Computed values

Compound; System; Method; Remark; ¹⁷O NMR quadrupolar coupling parameter C_Q [MHz]; Asymmetry ηQ of the quadrupole coupling tensor
InGaZnO4 with an amorphous structure; "O atom (bonded to 1 In, 1 Ga and 2 Zn; 3.28 Å from the defect) at an O vacancy (charge 0; the missing O was bonded to 2 Ga and 2 Zn; nearest metals Ga at 1.4 Å, Zn at 1.6 Å, Zn at 2.3 Å, Ga at 2.4 Å and Zn at 3.5 Å)"; r²SCAN; "such values missed their lab check; a learned potential made the glass"; 2.47; 0.47